Formula & Symmetry & Theory & Remark & Result \\
\hline
tetragonal InIr2Ti & I4/mmm & DFT-LDA & - & volume 15 Å³ per atom \\
ZnAgGaTe3 & Cm & GGA-PBEsol & - & lowest optical phonon at the zone centre (negative if imaginary) 32.31 cm⁻¹; mean lattice thermal conductivity at 300 K 3.992 W/(m K); mean lattice thermal conductivity at 300 K with a single isotope of each element 4.035 W/(m K) \\
InSnP & F-43m & PBEsol+D3(BJ) & doubtful; without LO-TO splitting & highest zone-center phonon frequency 110 cm⁻¹ \\
trigonal LiAlS2 (lithium aluminum disulfide) & P-3m1 & B1WC & - & computed smallest direct gap 4.427 eV \\